{"compound": "amorphous Si36O75H6 cell representing SiO2 with one OH per six silicon atoms", "system": "reaction Si-OH + HF → Si-F + H2O of one molecule with one Si-OH bond, reaction at Si in 4-fold O coordination, cleaving a representative 1.61 Å bond to O that links 1 H and 1 Si at an angle of 127°", "method": "PBE0-D3(BJ) on r²SCAN+rVV10 geometries", "remark": "the glass is a bond-switching model", "computed zone-center band gap of the bare supercell before adding the molecule [eV]": 8.20, "computed Γ-point band gap of the supercell in the pre-reaction complex [eV]": 8.17, "computed product-state energy gap of the cell at the Gamma point [eV]": 8.18}
{"compound": "amorphous Si52N56H16 (a model of Si-rich SiN:H at 13 at.% H concentration)", "system": "reaction Si-N + HF → Si-F + H-N of one molecule with one Si-N bond, attack on Si with 3 N and 1 Si neighbours at one 1.78 Å bond chosen for a low-lying transition state, the departing N joined to 3 Si at 103° and 113° to the bond", "method": "r²SCAN+rVV10", "remark": "the glass is a bond-switching model", "computed zone-center band gap of the bare supercell before adding the molecule [eV]": 2.51, "computed Γ-point band gap of the supercell in the pre-reaction complex [eV]": 2.51}